Computed values

crystal & space group & system & method & largest persistent d-electron local moment in the paramagnet [μ_B] & max. d-shell μ$_{inst}$ [μ_B] \\
\hline
rhombohedral CoB$_2$SnO$_6$ & R$\bar{3}$, no. 148 & antimony-for-tin substitution, 1 in every 4 substituted & PBEsol+DMFT & 2.877 & 2.899 \\